Computed values

Within DFT (PBEsol), randomly placed Mg atoms on Al sites in CuAl2 [I4/mcm] (6.2 per 100 lattice sites, or 9% of the Al sites) is found to have a closest Mg···Mg contact of 2.88 Å, a closest Mg···Cu contact of 2.58 Å, a closest Mg···Al contact of 2.83 Å, a closest Cu···Cu contact of 2.38 Å, a closest Cu···Al contact of 2.47 Å and a closest Al···Al contact of 2.68 Å.